Simulation summary

4H-SiC (P6₃mc), As at the Si position next to Mg at the Si position, 4H polytype, charge 0, spin 1/2, on the quasi-cubic site of Si and the quasi-cubic site of Si, about C1 symmetry, nucleus: C with 3 Si at 1.85 to 1.87 Å and 1 Mg at 2.17 Å, with the most spin
functional: PBEsol on HSE06 geometries
¹³C isotropic hyperfine parameter a_iso: 26.0 MHz
axial component b of the carbon-13 hyperfine tensor (A∥ = a + 2b): 34.8 MHz
Voronoi atomic spin population ρ: 0.374 electrons

diamond (C), substitutional Mo, charge 0, spin 1, about Td symmetry, nucleus: C with 4 C at 1.52 to 1.55 Å, 3.93 Å from the atom with the most spin, mean of 12 alike
functional: r2SCAN on HSE06 geometries
remark: in a test radical the isotropic part was over 25% off the all-electron value
¹³C isotropic hyperfine parameter a_iso: 1.50 MHz
axial component b of the carbon-13 hyperfine tensor (A∥ = a + 2b): 0.46 MHz